DFT results

| compound | system | theory | remark | result |
|---|---|---|---|---|
| glassy GeO₂ | one triplet O2 molecule, at one cell's bottleneck, in a ring of 8 Ge and 8 O atoms, centred 1.44 Å from the nearest atom of the undisturbed glass, closest contact O to O 2.57 Å, at the transition state | r2SCAN+rVV10 | a learned potential made the glass; bonds of the glass change; the search can miss sites where the gas takes an electron or reacts; the barrier is only a lower bound for its path | net Bader charge on the molecule -0.04 e; guest-to-free-molecule spin moment ratio 0.98; separation of the bonded atoms in the molecule 1.224 Å; maximum host-atom displacement 1.32 Å; host strain energy 0.91 eV |
| glassy GeSe₂ | one CO molecule, transition-state structure in one cell's limiting constriction, whose centre lies 2.36 Å from the nearest atom of the undistorted network, shortest contact 3.06 Å from guest O to host Se | r2SCAN+rVV10 | a learned potential made the glass; one of the path's saddles is unconfirmed, so the barrier may be too low | net Bader charge on the molecule -0.09 e; separation of the bonded atoms in the molecule 1.143 Å; maximum host-atom displacement 1.04 Å; host strain energy 0.49 eV |